Simulation summary

When Rh substituting for Hf in ordered Hf<sub>0.5</sub>Zr<sub>0.5</sub>O<sub>2</sub> (space group No. 2) (ordered alloy) is calculated with DD-RSH-CAM (remark: this charge state isn't settled), the distance from the Rh atom to its nearest neighbour, O (charge -3) is 1.99 Å, the displacement of the Rh atom from the lattice site (charge -3) is 0.89 Å, the distance from the Rh atom to its nearest neighbour, O (charge -5) is 2.02 Å and the displacement of the Rh atom from the lattice site (charge -5) is 1.53 Å.